Computed values

Calculations on the B_Ge–Sb_Ge center in germanium-I (at the measured lattice, charge 0, atom: Ge with 3 Ge at 2.44 to 2.46 Å and 1 Sb at 2.65 Å, 2.6 Å from the defect) with r2SCAN yield a ground-state Bader charge of Ge of -0.01 e and a Δq_Bader(Ge) relative to the pristine bulk of -0.01 e. With r2SCAN on r2SCAN+rVV10 geometries, we obtain for a surface Ge atom (bonded to H and 2 Ge, and to F of the adsorbate; 1.4 Å below the adsorbate-free surface's top heavy atom) beside reacted XeF2 (split into Xe (with no bond to the surface), F (on Ge) and F (on Si)) on dimerized (100) face of Si0.5Ge0.5, each dimer carrying OH on its silicon atom and H on its germanium atom, with the OH groups zigzagging from side to side along the row (adsorbate coverage of 0.82 per nm²) (remark: one random arrangement of the alloy; other products may be lower) a ground-state Bader charge of Ge of 0.90 e and a q_Bader(Ge) with the core hole (hole charge included) of 0.78 e.